[PET-OMAD-S (machine-learned potential)] SnGeCSi5 [P1], neutral Si vacancy (site 4 of 5), 32-atom cell, from the pure elements: formation energy = 0.78 eV
[SevenNet-0 (machine-learned potential)] LaCo2Ge [R-3m]: shear modulus (Hill average) = 33.08 GPa, Young's modulus (Hill average) = 88.50 GPa, elastic constant C11 = 175.7 GPa, elastic constant C12 = 92.64 GPa, elastic constant C13 = 46.89 GPa, elastic constant C33 = 123.2 GPa
[DFT (PBEsol)] wurtzite GaAs [P63mc], (11-20) surface, 6.0 Å film: ionization energy = 5.35 eV; vs experimental value: GaAs (phase not stated): ionisation energy 5.47 eV (photothreshold)
[DFT (LDA)] YScInGaN4 [P2/m, no. 10] (remark: doubtful): hole mass (harmonic mean over directions) = 0.663 m_e
[r2SCAN+D3(BJ)] W2MoS4Se2 [Cm]: formation energy = -0.89 eV per atom
[DFT (PBE)] MnP-type NiSi [Pnma, no. 62], (001) facet, slab thickness = 8.5 Å: density of states within about 0.2 eV of the Fermi level = 0.529 states/eV per atom
[DFT (PBE)] Fe [I4/mmm, no. 139], Ru substitutional (Ru_{Fe}), 1 out of 32: substitution energy = 0.26 eV
[DFT (r2SCAN)] perovskite MgGeO3, (001) facet, slab thickness = 9.9 Å: surface energy = 1.53 J/m²
[DFT (PBE)] MnFe2Co2Ni7 [Pmmm, no. 47], Cu at the Ni position (Cu_{Ni}) (site 2 of 5), 14.3% Cu doping: density of states within about 0.4 eV of the Fermi level = 0.829 states/eV per atom, spin polarisation near the Fermi level = -43.56 %, net spin moment of the cell = 15.43 μB, largest spin moment on one atom = 3.271 μB
[DFT (r2SCAN)] ScInGa2O6 [R3] (remark: doubtful): hole mass (harmonic mean over directions) = 1.875 m_e
[DFT (PBEsol)] WIrO4 [P2_1/c, no. 14], (001) facet, slab thickness = 7.8 Å: mean distance to the nearest neighbour = 1.895 Å, distance between the film's outermost nuclei = 6.505 Å, shortest distance between two atoms = 1.812 Å
[hybrid DFT (HSE06)] V2AlO4 [I4_1/amd, no. 141], neutral vanadium vacancy (Vac_{V}), simulation box of 28 atoms: net spin moment of the cell = 1 μB, largest spin moment on one atom = 1.933 μB
[hybrid DFT (HSE06)] wurtzite MgO, (11-20) facet, slab thickness = 9.9 Å: computed band gap = 4.65 eV; vs experimental value: bulk MgO (NaCl type, Fm-3m): band gap 8.0 eV
[PBEsol+D3(BJ)] Ga5AlP6 [C222, no. 21], C at the P position (C_{P}) (next to 4 Ga), 1 out of 12 (remark: doubtful: it includes the strain energy of another functional's geometry): substitution energy = 2.70 eV
[DFT (PBEsol)] PbZnO2 [P2_1/m, no. 11], (010) facet, slab thickness = 5.5 Å: computed band gap = 2.48 eV
[rVV10] BN [P-6m2], sheet, 4 layers: cleavage energy = 0.49 J/m²